Simulation summary

TaW2 [P63/mmc] was studied in HSE06 hybrid DFT, where its electronic DOS in a window of about ±0.4 eV centered on the Fermi energy equals 0.547 states/eV per atom, its G_VRH equals 100.7 GPa, its isotropic Young's modulus in the Voigt–Reuss–Hill (VRH) scheme equals 269.2 GPa, its elastic constant C11 equals 433.3 GPa, its elastic constant C12 equals 200.4 GPa and its elastic constant C13 equals 196.0 GPa.
barium nickel copper silicide (Ba2NiCu3Si2) [P3m1, no. 156] was studied in optB86b-vdW (remark: doubtful: it includes the strain energy of another functional's geometry), where its formation energy from the elements equals -0.3 eV per atom.
Within r2SCAN meta-GGA, copper aluminum sulfide (Cu3AlS4) [I-42m, no. 121] (remark: doubtful: the average over energy may be far from the value at the Fermi level itself, and can even change the other way) is found to have an electronic DOS in a window of about ±0.2 eV centered on the Fermi energy of 0.698 states/eV per atom.
ordered In0.625Ga0.375N [C2/m, no. 12] was studied in r2SCAN meta-GGA, where its crystallographic density D_x equals 8.136 g/cc, its average nearest-neighbor distance ⟨d_NN⟩ equals 2.197 Å, its unit-cell edge length a equals 11.03 Å, its b lattice parameter equals 6.382 Å, its lattice parameter c equals 5.497 Å and its conventional-cell β equals 109.2 deg.